Simulation summary

formula, space group, case, theory, result
ZrTiO4, #18, under biaxial strain of -1.5% in the (010) plane, GGA-PBE, longest Zr–X distance (X = first-shell neighbor) 2.205 Å; perpendicular strain ε⊥ along the (010) normal 1.343 %
HfPbSe2Te2, -, two-dimensional (2D) nanosheet, LDA, density of states within about 0.2 eV of the Fermi energy 0.404 states/eV per atom